DFT results

MoN (Pnma, orthorhombic), diffusion of interstitial boron, at rest B takes a site of N and pushes that atom out, at the highest saddle for diffusion within the (100) plane, B next to 1 N, host N displaced off the lattice sites by r2SCAN -> Bader charge of B 0.56 e, Bader volume of B 5.3 Å³
low-cristobalite SiO2 (101) facet terminated by single silanols at 4.9/nm², B atom (in C4H10BO2; bonded to 2 O, and to O of the surface) of the adsorbed product of the step O-H* + B(OEt)3 → O-B(OEt)2* + EtOH, coverage 0.61 per nm² by r2SCAN on r2SCAN+rVV10 geometries (remark: the product may have lower forms) -> Bader charge of B (ground state) 2.37 e, Bader charge of B (with the core hole, counting its charge) 2.13 e, adsorbate's gain of Bader electrons with the core hole (which overstates the charge transfer) 0.40
wurtzite BeO (P63mc, hexagonal), boron-boron pair (B_Be–B_Be), charge -2, atom: B with 2 O at 1.40 to 1.62 Å, 1 B at 1.53 Å and 2 Be at 1.97 to 1.99 Å, part of the defect by r2SCAN (remark: leaves out electrons in basins with no nucleus) -> Bader charge of B (ground state) 1.22 e
HfB2 (P6/mmm, hexagonal), AlB2-type structure by r2SCAN -> Bader charge of B (on the site beside 3 B) -0.82 e, Bader charge of Hf (on the site beside 12 B) 1.63 e